Computed values

clean m-ZrO2(-111), surface Zr atom (bonded to 6 O, and to Br of the adsorbate; 1.3 Å below the adsorbate-free surface's top heavy atom) beside reacted HBr (split into Br (on Zr) and H (on O)), coverage = 0.75/nm2; r²SCAN on r²SCAN+rVV10 geometries (remark: other products may be lower); ground-state QTAIM charge of Zr 2.61 e; q_Bader(Zr) with the core hole (hole charge included) 2.62 e
hydroxylated α-Al2O3 (0001) facet with bridge-bonded OH at a surface concentration of 15.3/nm², Zr atom (in C9H17N2Zr; bonded to 2 N and 5 C, and to 3 O of the surface) of the adsorbed product of the step O-H* + ZrCp(NMe2)3 → O-Zr(C5H5)(NMe2)2* + HNMe2, coverage = 0.73/nm2; r²SCAN on r²SCAN+rVV10 geometries (remark: the product may have lower forms); ground-state QTAIM charge of Zr 2.46 e; q_Bader(Zr) with the core hole (hole charge included) 2.35 e; number of electrons gained by the adsorbate on core-hole formation from Bader analysis, which overestimates the charge transfer 0.30
gold (Au) (Fm-3m), Zr substituting for Au at the unstable stacking fault for 1/6[11-2] slip on (111); r2SCAN meta-GGA; Bader charge of Zr at the site nearest the fault plane 1.92 e; distance between zirconium and its closest atom, for Zr on the site nearest the fault plane 2.855 Å; Q_Bader(Zr), far from the fault 1.91 e; Zr nearest-neighbour distance far from the fault plane 2.903 Å; ΔV_rel at a site remote from the fault plane 3.6 Å³
copper (Cu) (Fm-3m), Zr_Cu at the (111) extrinsic stacking fault; r2SCAN meta-GGA; Bader charge of Zr at the site nearest the fault plane 1.51 e; distance between zirconium and its closest atom, for Zr on the site nearest the fault plane 2.617 Å; Q_Bader(Zr), far from the fault 1.51 e; Zr nearest-neighbour distance far from the fault plane 2.617 Å; ΔV_rel at a site remote from the fault plane 11.9 Å³
ordered Hf0.5Zr0.5O2 (Pc), substitutional Ag impurity at the Hf site, polar orthorhombic phase, Hf and Zr in alternate (001) planes, charge -3, atom: Zr with 7 O at 1.99 to 2.35 Å, 3.6 Å from the defect; r2SCAN meta-GGA; Zr Bader charge q (ground state) 2.64 e; Bader charge difference Δq of Zr (defective minus pristine crystal) -0.03 e
silicon carbide (SiC) (P6_3mc), Zr_Si substitutional defect at a (0001) double Shockley SF (DSSF) with (6,2) stacking, 4H polytype, Zhdanov stacking sequence running towards the silicon face, in the 0 charge state; r²SCAN (VASP); Bader charge of Zr at the site nearest the fault plane 2.0 e; distance from Zr on the site closest to the fault plane to its nearest C neighbor 2.104 Å; off-center displacement of Zr at the site closest to the fault plane 0.01 Å; Q_Bader(Zr), far from the fault 2.0 e; d_min(Zr–C) far from the fault 2.108 Å; off-center displacement of Zr far from the fault 0.07 Å
W(001)/orthorhombic Hf0.5Zr0.5O2/W(001) stack with 6.0 extra O atoms per nm², Zr atom (bonded to 7 O at 2.08 to 2.25 Å and 1 H at 2.38 Å; bonded to the added H; 2.7 Å into the orthorhombic Hf0.5Zr0.5O2 from the electrode's outer plane that the polarization points towards) at interstitial H (0.4 Å outside the electrode's outer plane that the polarization points towards) in a stack; r2SCAN meta-GGA (remark: one small model of the interface; the stack has a lower, rebuilt form); ground-state QTAIM charge of Zr 2.65 e; increase in electron population on the core-hole atom from states within about 1 eV of the Fermi energy 0.69
single Zr atom on freestanding 1H-MoS2 monolayer with two adjacent S vacancies in the top S layer, adsorption geometry, approach from the underside; r²SCAN+rVV10; net atomic charge of Zr from Bader analysis 1.40 e; μ_Zr (Hirshfeld) 1.55 μB; total spin moment of the cell 2 μB; shortest Zr–S distance d_min 2.46 Å; shortest Zr–Mo distance d_min 3.16 Å
dimerized (100) surface of Si0.5Ge0.5 with (2×1) periodicity and one hydrogen atom adsorbed on each dimer atom, Zr atom (in C6H18N3Zr; bonded to 3 N, and to Si of the surface) of the adsorbed product of the step Si-H* + Zr(NMe2)4 → Si-Zr(NMe2)3* + HNMe2, coverage = 0.82/nm2; r²SCAN on r²SCAN+rVV10 geometries (remark: one random arrangement of the alloy; the product may have lower forms); ground-state QTAIM charge of Zr 2.17 e; q_Bader(Zr) with the core hole (hole charge included) 1.95 e; number of electrons gained by the adsorbate on core-hole formation from Bader analysis, which overestimates the charge transfer 0.44
bare (111)-oriented iridium surface, Zr atom (bonded to 3 N and 5 C) of intact adsorbed ZrCp(NMe2)3, coverage = 0.98/nm2; r²SCAN on r²SCAN+rVV10 geometries (remark: at best metastable, as a reacted form is lower); ground-state QTAIM charge of Zr 2.17 e; q_Bader(Zr) with the core hole (hole charge included) 1.90 e; number of electrons gained by the adsorbate on core-hole formation from Bader analysis, which overestimates the charge transfer 0.98
gaseous tetraisopropoxozirconium (Zr(OiPr)4), Zr atom (bonded to 4 O), one molecule in free space; r²SCAN on r²SCAN+rVV10 geometries; ground-state QTAIM charge of Zr 2.60 e; q_Bader(Zr) with the core hole (hole charge included) 2.64 e
α-cristobalite SiO2(101) with 4.9 single silanols per nm², Zr atom (bonded to 4 Br, and to 2 O of the surface) of intact adsorbed ZrBr4, coverage 0.61 per nm²; r²SCAN on r²SCAN+rVV10 geometries; ground-state QTAIM charge of Zr 2.28 e; q_Bader(Zr) with the core hole (hole charge included) 2.13 e; number of electrons gained by the adsorbate on core-hole formation from Bader analysis, which overestimates the charge transfer 0.16
aluminum (Al) (Fm-3m), decohesion at a (111) layer of zirconium atoms substituting for aluminum, zirconium sheet concentration 3.63/nm², equivalent to 1 in every 4 primitive planar cells, neutral supercell, to be split at an interlayer distance of 2.30 Å, Zr in the still intact crystal; r2SCAN meta-GGA; q_Bader(Zr) 0.78 e; closest Zr-Al contact 2.82 Å; dilation normal to the plane of the sheet 0.17 Å
Zr interstitial in a-Ta36Si14N50, geometry-optimized from the largest cavities, site average; r2SCAN meta-GGA (remark: a learned potential made the glass); QTAIM charge of Zr at the saddle point of the hop with the smallest migration barrier 1.97 e; atomic volume of Zr from Bader analysis, saddle point of the easiest hop 13.1 Å³; atomic magnetic moment of Zr at the saddle of the minimum-barrier hop 0.0 μB; nearest-neighbor distance of Zr at the saddle point of the lowest-barrier hop 2.09 Å
zircon (ZrSiO4), H at an interstitial site, charge +1, atom: Zr with 8 O at 2.09 to 2.49 Å, 2.9 Å from the defect; r2SCAN meta-GGA; Zr Bader charge q (ground state) 2.75 e; Bader charge difference Δq of Zr (defective minus pristine crystal) 0.00 e
NH2/H-terminated Si(100)-(2×1) (one of each per dimer, all NH2 on the same side of the dimer row), Zr atom (bonded to 4 Cl, and to 2 N of the surface) of intact adsorbed ZrCl4, coverage = 0.85/nm2; r²SCAN on r²SCAN+rVV10 geometries; ground-state QTAIM charge of Zr 2.41 e